DFT results

Calculations on SrNbF7 (P21/m, monoclinic) with r2SCAN meta-GGA yield a mean distance from Nb to its 7 nearest neighbours of 1.960 Å.